Calculated properties

Crystal; Space group; Theory; Density of states within about 0.2 eV of the Fermi energy [states/eV per atom]
NiCoSn8; C222; PBEsol; 0.447